DFT results

amorphous SiO2 with 4.1 OH per nm², reaction O-H* + MoCp2H2 → O-MoH(C5H5)2* + H2 (MoCp2H2 = bis(cyclopentadienyl)dihydridomolybdenum) at a full inhibitor layer of (dimethylamino)trimethylsilane (bound by SiMe3(NMe2) + H* → SiC3H9* + C2H7N; 2.8 per nm²), less one molecule per cell,, 1.45 nm² cell
functional: r2SCAN+rVV10
remark: a spectator ligand has slipped on or left its metal; one patch of a glass that a learned potential made; the slab has a lower form
saddle-point distance d_TS between the reacting H atoms: 0.83 angstrom
reacting Mo-O distance at the transition state: 2.35 angstrom
reacting O-H distance at the transition state: 1.66 angstrom
reacting Mo-H distance at the transition state: 1.91 angstrom